Computed values

## YSbS3 in P2_1/m, #11, (010) slab, 12.2 Å thin film
HSE06 results
surface energy: 0.43 J/m²

## MgLaAgIn in F-43m, #216, (110) slab, 12.9 Å thin film
PET-MAD-S 1.6 (machine-learned potential) results
surface energy: 0.80 J/m²

## MgHf2Ir3 in P4/mmm, (101) surface, 12.0 Å film
HSEsol results
remark: doubtful: it includes the strain energy of another functional's geometry
surface energy: 2.54 J/m²

## SrHfPt in P4/nmm, (100) surface, 4.7 Å film
r²SCAN results
surface energy: 0.98 J/m²

## PtNi4 in I4/m, #87, (110) slab, 8.0 Å thin film
LDA results
remark: doubtful: it includes the strain energy of another functional's geometry
surface energy: 2.80 J/m²

## PtNi2CuAl2 in P4mm, #99, (110) slab, 6.2 Å thin film
r²SCAN results
surface energy: 1.67 J/m²

## NbMoRuC in P-6m2, #187, (11-20) slab, 6.0 Å thin film
HSE06 results
remark: doubtful: it includes the strain energy of another functional's geometry
surface energy: 2.81 J/m²

## KTl2Br3 in Immm, #71, (010) slab, 6.5 Å thin film
PET-OMat-S (machine-learned potential) results
surface energy: 0.07 J/m²

## Zr2TiO6 in P4_2/mnm, #136, (001) slab, 14.1 Å thin film
LDA results
remark: doubtful: it includes the strain energy of another functional's geometry
surface energy: 2.17 J/m²

## SrBiO2Br in P2_1/m, #11, (110) slab, 10.8 Å thin film
HSE06 results
surface energy: 0.38 J/m²

## TaCo in Cmcm, (010) surface, 4.1 Å film
PET-OMat-S (machine-learned potential) results
surface energy: 2.60 J/m²

## Sc6ZnBi2 in P-62m, (10-10) surface, 6.7 Å film
HSE06 results
remark: doubtful: it includes the strain energy of another functional's geometry
surface energy: 0.99 J/m²

## Hf4NbC2N3 in Cm, (010) surface, 9.0 Å film
vdW-DF3-opt1 results
remark: doubtful: it includes the strain energy of another functional's geometry
surface energy: 1.91 J/m²

## RhTeS2 in R-3m, #166, (11-20) slab, 8.8 Å thin film
SevenNet-l3i5 (machine-learned potential) results
surface energy: 0.56 J/m²

## Cd5S3Se2 in Cm, (010) surface, 8.4 Å film
PET-MAD-S 1.6+D3(BJ) (machine-learned potential) results
surface energy: 0.52 J/m²

## Na3CrO4 in I-42m, (100) surface, 7.5 Å film
PBEsol results
surface energy: 0.66 J/m²

## BaScAuTe3 in P2_1/m, #11, (001) slab, 9.6 Å thin film
PBEsol results
surface energy: 0.30 J/m²

## BaCaZn in I4mm, #107, (100) slab, 13.5 Å thin film
r2SCAN+SOC results
surface energy: 0.60 J/m²

## Cs2KRhCl6 in Fm-3m, #225, (110) slab, 11.2 Å thin film
HSE06 results
surface energy: 0.20 J/m²

## TaRu6Ga5 in Cmmm, #65, (010) slab, 6.4 Å thin film
r²SCAN results
surface energy: 1.92 J/m²

## MgGaAs in C2, #5, (100) slab, 7.4 Å thin film
r²SCAN results
surface energy: 0.54 J/m²

## SrAg2InGa in Imm2, #44, (010) slab, 6.7 Å thin film
r2SCAN+SOC results
remark: doubtful: it includes the strain energy of another functional's geometry
surface energy: 0.82 J/m²

## ordered Ga0.2Al0.8As0.8Sb0.2 in I-4m2, #119, (100) slab, 8.2 Å thin film
PET-MAD-S 1.6+D3(BJ) (machine-learned potential) results
surface energy: 0.88 J/m²

## ordered Ta0.5Nb0.5W2 in P-3m1, #164, (11-20) slab, 9.0 Å thin film
r2SCAN+SOC results
remark: doubtful: it includes the strain energy of another functional's geometry
surface energy: 3.18 J/m²